- Ga7Ti8IrO28 in P1: DFT-HSE06 formation enthalpy -2.46 eV atom⁻¹
- Ca7CuMg16F48 in C2/m: r2SCAN0 formation enthalpy -3.93 eV atom⁻¹
- YIrSe3 in Pnma: DFT-r2SCAN formation enthalpy -1.22 eV atom⁻¹
- RbGaH3 in P-62m: DFT-r2SCAN formation enthalpy -0.28 eV atom⁻¹
- Co3IrPt4 in P-3m1: DFT-r2SCAN formation enthalpy -0.04 eV atom⁻¹
- Ti6Sn2C in Fm-3m: DFT-r2SCAN formation enthalpy -0.52 eV atom⁻¹
- MgSc2HfTe6 in Fdd2: r2SCAN+rVV10 formation enthalpy -1.19 eV atom⁻¹
- Ba4Sr4Zn4TaW3O24 in P-43m: DFT-r2SCAN formation enthalpy -2.71 eV atom⁻¹
- Y2SbO2 in I4/mmm: DFT-r2SCAN formation enthalpy -2.97 eV atom⁻¹
- GdBi6Ge5SbTe14 in Cm: r2SCAN+rVV10 formation enthalpy -0.26 eV atom⁻¹
- Ti2NS2 in P-3m1: DFT-r2SCAN formation enthalpy -1.59 eV atom⁻¹
- ZnInO(PO4) in P212121: r2SCAN+rVV10 formation enthalpy -2.13 eV atom⁻¹
- Sr2Si3O8 in P21/c: DFT-HSE06 formation enthalpy -3.04 eV atom⁻¹
- Hf13Mo3N16 in P3m1: DFT-r2SCAN formation enthalpy -1.58 eV atom⁻¹
- SnCl4·3H2O in P21/c: r2SCAN+rVV10 formation enthalpy -1.16 eV atom⁻¹
- Pt31GeS32 in Amm2: r2SCANh formation enthalpy -0.60 eV atom⁻¹